Simulation summary

* ruthenium dioxide (space group P4₂/mnm), H bound to the O vacancy: r2SCAN+rVV10 on rescaled r2SCAN geometries (remark: not checked against measurements; run without spin, though r2SCAN would give the crystal moments) log10 of the vacancy concentration per host atom required to trap 50% of the H at 100 °C -17.9, log10 of the vacancy concentration per host atom required to trap 50% of the H at 400 °C -9.9, log10 of the vacancy concentration per host atom required to trap 50% of the H at 800 °C -6.3
* MoC (space group P-6m2), H trapped at a vacancy of C: RPBE on rescaled r2SCAN geometries (remark: not checked against measurements) log10 of the vacancy concentration per host atom required to trap 50% of the H at 100 °C -9.7, log10 of the vacancy concentration per host atom required to trap 50% of the H at 400 °C -5.6, log10 of the vacancy concentration per host atom required to trap 50% of the H at 800 °C -3.8
* vanadium carbide (space group Fm3̄m), H bound to the C vacancy: PBEsol on rescaled r2SCAN geometries (remark: not checked against measurements; run without spin, though r2SCAN would give the crystal moments) log10 of the vacancy concentration per host atom required to trap 50% of the H at 100 °C -25.7, log10 of the vacancy concentration per host atom required to trap 50% of the H at 400 °C -14.2, log10 of the vacancy concentration per host atom required to trap 50% of the H at 800 °C -8.9
* dimolybdenum carbide (space group Pbcn), H bound to the C vacancy: PBEsol on rescaled r2SCAN geometries (remark: not checked against measurements) log10 of the vacancy concentration per host atom required to trap 50% of the H at 100 °C -8.5, log10 of the vacancy concentration per host atom required to trap 50% of the H at 400 °C -4.8, log10 of the vacancy concentration per host atom required to trap 50% of the H at 800 °C -3.1